Compound & Symmetry & Method & Remark & Enthalpy of mixing ΔH$_{mix}$ from the Fm$\bar{3}$m end members PbTe and PbSe [meV atom⁻¹] \\
\hline
cubic ordered PbTe$_{0.75}$Se$_{0.25}$ & Pm$\bar{3}$m & PET-OMAD-S (machine-learned potential) & doubtful: the cell and its end members may not have kept one structure & 20.77 \\
Pb4TeSe3 & Pm-3m & PET-MAD-S 1.6 (machine-learned potential) & - & 29.81 \\